Simulation summary

## B3 beryllium sulfide, +2% (110) biaxial strain
DFT (PBEsol) results
lowest optical phonon at the zone centre (negative if imaginary): 540.8 cm⁻¹

## Ca<sub>3</sub>GeF<sub>2</sub> [Cmcm], lattice parameters set to Ca<sub>3</sub>SnF<sub>2</sub> values
DFT (r2SCAN) results
lowest optical phonon at the zone centre (negative if imaginary): 54.20 cm⁻¹

## InAuCu [Imma]
DFT (PBEsol) results
lowest optical phonon at the zone centre (negative if imaginary): -31.34 cm⁻¹

## BiZnMgK<sub>3</sub>O<sub>6</sub> [C2]
PET-OMat-S (machine-learned potential) results
lowest optical phonon at the zone centre (negative if imaginary): 97.39 cm⁻¹